Simulation summary

Task: estimate the HISS + one-dimensional multiphonon theory with HSE06 coupling result for a C vacancy complexed with vanadium at the Si position in 4H-SiC (on the hexagonal site of C and the hexagonal site of Si, net spin 2 μB at charge +1 and 1 μB at charge 0) (remark: the spin is unsure; from an extrapolated curve; other routes probably dominate; such values missed their lab check badly, and real capture can be far faster).
Answer: σn (direct multiphonon, 300 K, q = +1) 2.6e-21 cm²

Task: estimate the HSE06 + one-dimensional multiphonon theory result for Ge on Si's site next to Hf on Si's site in beta-Si3N4 [P63/m] (net spin 1 μB at charge -1 and 0 μB at charge -2, in a metastable form at charge -1) (remark: it has rearranged away from the named sites; one charge is never the lowest (negative U); one vibration describes it poorly; other routes probably dominate; depends on where the coupling is taken; such values missed their lab check badly, and real capture can be far faster).
Answer: direct multiphonon hole capture cross-section at 300 K, charge state -2 7.4e-20 cm², direct multiphonon hole capture cross-section at 150 K, charge state -2 1e-19 cm², direct multiphonon hole capture cross-section at 450 K, charge state -2 8.3e-20 cm², hole trapping coefficient at 300 K via direct multiphonon emission, trap charge state -2 prior to capture 8.5e-13 cm³/s and activation energy of the hole capture cross section near 300 K for charge state -2 0.00 eV

Task: estimate the r2SCAN + one-dimensional multiphonon theory with HSE06 coupling result for the V(O)–Be(Ga) pair in beta-Ga2O3 [C2/m] (on the Ga site with 4 O neighbours at a mean 1.84 Å and the O site with 3 Ga neighbours at a mean 1.91 Å, net spin 1 μB at charge 0 and 0 μB at charge -1, in a metastable form at charge -1) (remark: one charge is never the lowest (negative U); the host also self-traps holes; from an extrapolated curve; other routes probably dominate; such values missed their lab check badly, and real capture can be far faster).
Answer: direct multiphonon hole capture cross-section at 300 K, charge state -1 2.6e-17 cm²

Q: What does HSE06 + one-dimensional multiphonon theory give for Cr(Ti) in anatase TiO2 [I41/amd] (net spin 2 μB at charge 0 and 3 μB at charge -1) (remark: the carrier changes its orbital on the way; the host also self-traps holes; from an extrapolated curve; other routes probably dominate; such values missed their lab check badly, and real capture can be far faster)?
A: The direct multiphonon hole capture cross-section at 300 K, charge state -1 is 1.4e-17 cm², the direct multiphonon hole capture cross-section at 150 K, charge state -1 is 1.7e-17 cm², the direct multiphonon hole capture cross-section at 450 K, charge state -1 is 1.5e-17 cm², the hole trapping coefficient at 300 K via direct multiphonon emission, trap charge state -1 prior to capture is 1.3e-10 cm³/s and the activation energy of the hole capture cross section near 300 K for charge state -1 is 0.00 eV.

Task: estimate the DD-r2SCAN + one-dimensional multiphonon theory with HSE06 coupling result for Na(Al) in wurtzite AlN (net spin 3 μB at charge +1 and 2 μB at charge 0) (remark: the spin is unsure; the carrier changes its orbital on the way; from an extrapolated curve; depends on where the coupling is taken; such values missed their lab check badly, and real capture can be far faster).
Answer: direct multiphonon hole capture cross-section at 300 K, charge state 0 6.6e-17 cm²

Q: What does HISS + one-dimensional multiphonon theory with HSE06 coupling give for Y(Ge) in tetragonal GeO2 (net spin 1 μB at charge 0 and 0 μB at charge -1) (remark: from an extrapolated curve; near or past the s-wave limit, so it only shows fast capture; such values missed their lab check badly, and real capture can be far faster)?
A: The direct multiphonon hole capture cross-section at 300 K, charge state -1 is 4.8e-13 cm².

Q: What does r2SCAN + one-dimensional multiphonon theory with HSE06 coupling give for Ag(Al) in corundum (Al2O3) (net spin 1 μB at charge +1 and 2 μB at charge 0) (remark: from an extrapolated curve; other routes probably dominate; depends on where the coupling is taken; such values missed their lab check badly, and real capture can be far faster)?
A: The direct multiphonon hole capture cross-section at 300 K, charge state 0 is 1.8e-20 cm².

Q: What does HISS + one-dimensional multiphonon theory with HSE06 coupling give for Se on O's site in monoclinic ZrO2 [P21/c] (on the O site with 4 Zr neighbours at a mean 2.21 Å, net spin 0 μB at charge +4 and 1 μB at charge +3, in a metastable form at charge +3) (remark: it has rearranged away from the named sites; one charge is never the lowest (negative U); the carrier changes its orbital on the way; the host also self-traps holes; the repulsion is overstated; depends on where the coupling is taken; such values missed their lab check badly, and real capture can be far faster)?
A: The direct multiphonon hole capture cross-section at 300 K, charge state +3 is 1.4e-24 cm².

Q: What does HISS + one-dimensional multiphonon theory with HSE06 coupling give for C on O's site next to La on Hf's site in monoclinic HfO2 [P21/c] (on the O site with 3 Hf neighbours at a mean 2.08 Å, net spin 0 μB at charge +3 and 1 μB at charge +2) (remark: it has rearranged away from the named sites; from an extrapolated curve; other routes probably dominate; depends on where the coupling is taken; such values missed their lab check badly, and real capture can be far faster)?
A: The σn (direct multiphonon, 300 K, q = +3) is 2e-22 cm².

Task: estimate the DD-r2SCAN + one-dimensional multiphonon theory with HSE06 coupling result for the H(i)–Al(Ga) pair in alpha-GaN (net spin 1 μB at charge 0 and 0 μB at charge -1) (remark: one charge is never the lowest (negative U); the pair isn't bound at some charges; such values missed their lab check badly, and real capture can be far faster).
Answer: σn (direct multiphonon, 300 K, q = 0) 3e-14 cm²

Task: estimate the r2SCAN + one-dimensional multiphonon theory with HSE06 coupling result for the V(Ge)–V(Ge) pair in zincblende SiGe [F-43m] (an ordered alloy, net spin 0 μB at charge 0 and 1 μB at charge -1) (remark: the same atoms are lower as another defect; the spin is unsure; may be a broken-symmetry spin state; from an extrapolated curve; other routes probably dominate; such values missed their lab check badly, and real capture can be far faster).
Answer: direct multiphonon hole capture cross-section at 300 K, charge state -1 4.3e-14 cm²

Task: estimate the r2SCAN + one-dimensional multiphonon theory with HSE06 coupling result for N(i) in zincblende GaAs (net spin 1 μB at charge 0 and 0 μB at charge -1) (remark: from an extrapolated curve; other routes probably dominate; such values missed their lab check badly, and real capture can be far faster).
Answer: direct multiphonon hole capture cross-section at 300 K, charge state -1 1.3e-16 cm²

Q: What does HISS + one-dimensional multiphonon theory with HSE06 coupling give for the C(Ge)–Bi(Ge) pair in Ge-I (net spin 1 μB at charge 0 and 0 μB at charge -1) (remark: from an extrapolated curve; other routes probably dominate; such values missed their lab check badly, and real capture can be far faster)?
A: The direct multiphonon hole capture cross-section at 300 K, charge state -1 is 2e-23 cm².

Q: What does HSE06 + one-dimensional multiphonon theory give for Os(Sn) in tetragonal rutile SnO2 (net spin 0 μB at charge +2 and 1 μB at charge +1, in a metastable form at charge +1) (remark: a lower electronic state was found; other routes probably dominate; such values missed their lab check badly, and real capture can be far faster)?
A: The direct multiphonon hole capture cross-section at 300 K, charge state +1 is 6.5e-24 cm², the direct multiphonon hole capture cross-section at 450 K, charge state +1 is 2.2e-23 cm², the hole trapping coefficient at 300 K via direct multiphonon emission, trap charge state +1 prior to capture is 6.5e-17 cm³/s and the activation energy of the hole capture cross section near 300 K for charge state +1 is 0.08 eV.

Q: What does HSE06 + one-dimensional multiphonon theory give for Co(Ti) in antiferrodistortive SrTiO3 (net spin 4 μB at charge -1 and 3 μB at charge -2) (remark: a real capture probably passes through an excited state; depends on the cell's size; may include a distortion of the host itself; such values missed their lab check badly, and real capture can be far faster)?
A: The σn (direct multiphonon, 300 K, q = -1) is 1.8e-16 cm², the σn (direct multiphonon, 150 K, q = -1) is 1.5e-16 cm², the σn (direct multiphonon, 450 K, q = -1) is 2.5e-16 cm², the Cn (300 K, direct multiphonon capture, defect charge q = -1 before capture) is 2.1e-09 cm³/s and the Ea of the electron capture cross section around 300 K, defect initially in charge state -1 is 0.02 eV.

Q: What does r2SCAN + one-dimensional multiphonon theory with HSE06 coupling give for Cu(Mg) in cubic MgO [Fm-3m] (net spin 1 μB at charge 0 and 0 μB at charge -1) (remark: from an extrapolated curve; other routes probably dominate; such values missed their lab check badly, and real capture can be far faster)?
A: The direct multiphonon hole capture cross-section at 300 K, charge state -1 is 1.6e-23 cm².

Q: What does HISS + one-dimensional multiphonon theory with HSE06 coupling give for Ru(Zn) in wurtzite ZnO (net spin 4 μB at charge +2 and 5 μB at charge +1, in a metastable form at charge +2) (remark: a lower electronic state was found; one vibration describes it poorly; other routes probably dominate; such values missed their lab check badly, and real capture can be far faster)?
A: The direct multiphonon hole capture cross-section at 300 K, charge state +1 is 4.5e-23 cm².

Q: What does HSE06 + one-dimensional multiphonon theory give for the O(i)–W(In) pair in monoclinic InGaZnO4 [P2/m] (with its cations ordered, on the In site with 6 O neighbours at a mean 2.19 Å, net spin 1 μB at charge +2 and 0 μB at charge +1, in a metastable form at charge +1) (remark: one charge is never the lowest (negative U); other routes probably dominate; such values missed their lab check badly, and real capture can be far faster)?
A: The σn (direct multiphonon, 300 K, q = +2) is 2.6e-16 cm², the σn (direct multiphonon, 150 K, q = +2) is 2.7e-16 cm², the σn (direct multiphonon, 450 K, q = +2) is 2.4e-16 cm², the Cn (300 K, direct multiphonon capture, defect charge q = +2 before capture) is 6e-09 cm³/s, the Ea of the electron capture cross section around 300 K, defect initially in charge state +2 is 0.00 eV and the direct multiphonon hole capture cross-section at 300 K, charge state +1 is 7.3e-20 cm².

Task: estimate the HISS + one-dimensional multiphonon theory with HSE06 coupling result for the Si(i)–As(Si) pair in Si-I (net spin 0 μB at charge +1 and 1 μB at charge 0) (remark: it has rearranged away from the named sites; one vibration describes it poorly; such values missed their lab check badly, and real capture can be far faster).
Answer: direct multiphonon hole capture cross-section at 300 K, charge state 0 1.5e-17 cm²

Task: estimate the r2SCAN + one-dimensional multiphonon theory with HSE06 coupling result for V(As) in zincblende AlAs [F-43m] (net spin 1 μB at charge 0 and 0 μB at charge -1) (remark: one charge is never the lowest (negative U); from an extrapolated curve; other routes probably dominate; such values missed their lab check badly, and real capture can be far faster).
Answer: σn (direct multiphonon, 300 K, q = 0) 1.2e-19 cm² and direct multiphonon hole capture cross-section at 300 K, charge state -1 5.9e-18 cm²

Task: estimate the r2SCAN + one-dimensional multiphonon theory with HSE06 coupling result for Si(Y) in cubic Y2O3 (on the Y site with 6 O neighbours at a mean 2.28 Å, net spin 0 μB at charge +1 and 1 μB at charge 0) (remark: one charge is never the lowest (negative U); from an extrapolated curve; near or past the s-wave limit, so it only shows fast capture; depends on where the coupling is taken; such values missed their lab check badly, and real capture can be far faster).
Answer: σn (direct multiphonon, 300 K, q = +1) 2.4e-13 cm²

Q: What does HSE06 + one-dimensional multiphonon theory give for Cl on C's site in C [Fd-3m] (net spin 3 μB at charge 0 and 2 μB at charge -1) (remark: the spin is unsure; from an extrapolated curve; such values missed their lab check badly, and real capture can be far faster)?
A: The σn (direct multiphonon, 300 K, q = 0) is 9.9e-19 cm², the σn (direct multiphonon, 150 K, q = 0) is 4.3e-19 cm², the σn (direct multiphonon, 450 K, q = 0) is 3.2e-18 cm², the Cn (300 K, direct multiphonon capture, defect charge q = 0 before capture) is 1.7e-11 cm³/s and the Ea of the electron capture cross section around 300 K, defect initially in charge state 0 is 0.06 eV.

Q: What does HSE06 + one-dimensional multiphonon theory give for the V(O)–Y(Zr) pair in HfZrO4 [Pc] (on the O site with 1 Hf + 2 Zr neighbours at a mean 2.11 Å, net spin 1 μB at charge -2 and 0 μB at charge -3) (remark: one charge is never the lowest (negative U); the pair isn't bound at some charges; such values missed their lab check badly, and real capture can be far faster)?
A: The σn (direct multiphonon, 300 K, q = -2) is 1.5e-18 cm², the σn (direct multiphonon, 150 K, q = -2) is 7.9e-20 cm², the σn (direct multiphonon, 450 K, q = -2) is 5.9e-18 cm², the Cn (300 K, direct multiphonon capture, defect charge q = -2 before capture) is 1.3e-11 cm³/s and the Ea of the electron capture cross section around 300 K, defect initially in charge state -2 is 0.10 eV.

Q: What does HSE06 + one-dimensional multiphonon theory give for Co on In's site in bixbyite In2O3 [Ia-3] (on the In site with 6 O neighbours at a mean 2.18 Å, net spin 1 μB at charge +1 and 2 μB at charge 0, in a metastable form at charge 0) (remark: a lower electronic state was found; from an extrapolated curve; other routes probably dominate; depends on where the coupling is taken; such values missed their lab check badly, and real capture can be far faster)?
A: The σn (direct multiphonon, 300 K, q = +1) is 5.3e-15 cm², the σn (direct multiphonon, 150 K, q = +1) is 8.5e-15 cm², the σn (direct multiphonon, 450 K, q = +1) is 4.1e-15 cm², the Cn (300 K, direct multiphonon capture, defect charge q = +1 before capture) is 1.3e-07 cm³/s and the Ea of the electron capture cross section around 300 K, defect initially in charge state +1 is -0.02 eV.

Task: estimate the HISS + one-dimensional multiphonon theory with HSE06 coupling result for Ru on Cd's site in zinc-blende CdTe [F-43m] (net spin 3 μB at charge +1 and 4 μB at charge 0, in a metastable form at charge +1) (remark: a lower electronic state was found; one charge would lose its carrier to a band; from an extrapolated curve; such values missed their lab check badly, and real capture can be far faster).
Answer: direct multiphonon hole capture cross-section at 300 K, charge state 0 2.4e-15 cm²

Q: What does DD-r2SCAN + one-dimensional multiphonon theory with HSE06 coupling give for V(Zn) in zincblende ZnTe (net spin 0 μB at charge 0 and 1 μB at charge -1) (remark: the spin is unsure; one vibration describes it poorly; other routes probably dominate; such values missed their lab check badly, and real capture can be far faster)?
A: The σn (direct multiphonon, 300 K, q = 0) is 2.7e-20 cm².

Task: estimate the HSE06 + one-dimensional multiphonon theory result for Fe on Hf's site in HfSiO4 [I41/amd] (net spin 7 μB at charge +1 and 6 μB at charge 0, in a metastable form at charge 0) (remark: the carrier changes its orbital on the way; from an extrapolated curve; such values missed their lab check badly, and real capture can be far faster).
Answer: direct multiphonon hole capture cross-section at 300 K, charge state 0 1.6e-17 cm², direct multiphonon hole capture cross-section at 150 K, charge state 0 1.4e-18 cm², direct multiphonon hole capture cross-section at 450 K, charge state 0 4.8e-17 cm², hole trapping coefficient at 300 K via direct multiphonon emission, trap charge state 0 prior to capture 1e-10 cm³/s and activation energy of the hole capture cross section near 300 K for charge state 0 0.08 eV

Task: estimate the DD-r2SCAN + one-dimensional multiphonon theory with HSE06 coupling result for V(B) in c-BN (net spin 2 μB at charge +1 and 3 μB at charge 0, in a metastable form at charge +1) (remark: may be a broken-symmetry spin state; such values missed their lab check badly, and real capture can be far faster).
Answer: direct multiphonon hole capture cross-section at 300 K, charge state 0 1.5e-15 cm²

Task: estimate the r2SCAN + one-dimensional multiphonon theory with HSE06 coupling result for the H(i)–Al(Si) pair in α-quartz SiO2 (net spin 1 μB at charge -1 and 0 μB at charge -2) (remark: one charge is never the lowest (negative U); the pair isn't bound at some charges; one vibration describes it poorly; the repulsion is overstated; depends on where the coupling is taken; such values missed their lab check badly, and real capture can be far faster).
Answer: σn (direct multiphonon, 300 K, q = -1) 6.4e-22 cm²

Q: What does HISS + one-dimensional multiphonon theory with HSE06 coupling give for N on O's site in cubic Sc2O3 [Ia-3] (net spin 1 μB at charge +4 and 2 μB at charge +3, in a metastable form at charge +3) (remark: it has rearranged away from the named sites; one charge is never the lowest (negative U); a lower electronic state was found; from an extrapolated curve; other routes probably dominate; such values missed their lab check badly, and real capture can be far faster)?
A: The σn (direct multiphonon, 300 K, q = +4) is 2.5e-18 cm².